Computed values

PBE0-D3(BJ) run on the gas-phase reaction CrO2(OEt)2 → CrO2(OEt) + OEt finished: Cr-O distance to the leaving ligand in the reactant = 1.728 Å, total Wiberg-Mayer bond order to the leaving ligand = 0.88, relaxed force constant of the bond that breaks = 428 N/m, Bader charge on the leaving ligand in the reactant = -0.40 e, electronic dissociation energy to unrelaxed fragments = 333 kJ/mol
optB88-vdW//rev-vdW-DF2 run on CH2NH* dissociation into CH2* + NH* on ScSi(010) with a mixed Sc/Si termination (c < a < b) (remark: not checked against measurements; the program warned about an electronic state) finished: reaction energy (each species adsorbed separately) = 0.02 eV